{"formula": "LiSi2N3", "sg": "Cmc2_1", "case": "p-type conduction", "xc": "HSE06 + spin-orbit coupling", "Seebeck coefficient at 900 K (doping 1e+18 per cm³) [μV/K]": 803, "Seebeck coefficient at 900 K (doping 1e+19 per cm³) [μV/K]": 605, "Seebeck coefficient at 900 K (doping 1e+20 per cm³) [μV/K]": 407, "Seebeck coefficient at 900 K (doping 1e+21 per cm³) [μV/K]": 211}
{"formula": "K2Zr(IO3)6", "sg": "R-3", "case": "conduction-band electrons", "xc": "HSE06 + spin-orbit coupling", "Seebeck coefficient at 900 K (doping 1e+18 per cm³) [μV/K]": -755, "Seebeck coefficient at 900 K (doping 1e+19 per cm³) [μV/K]": -557, "Seebeck coefficient at 900 K (doping 1e+20 per cm³) [μV/K]": -358, "Seebeck coefficient at 900 K (doping 1e+21 per cm³) [μV/K]": -160}